First-principles data

Task: estimate the TM result for triclinic Cu₂As₂ClF₉ (space group P1) (intermediate defect pair) (remark: not the ground state; doubtful: the moment doesn't fit the electron count, so bands are partly filled on this k-mesh).
Answer: net magnetic moment of the simulation cell (spin only) 2.194 μB and maximum site-projected spin moment 0.708 μB

Q: What does PBEsol give for the point defect V_Al⁰ in tetragonal Sr₂FeAlO₆ (space group P4/mmm) (40 atoms/cell) (remark: doubtful)?
A: The net magnetic moment of the simulation cell (spin only) is 10.39 μB.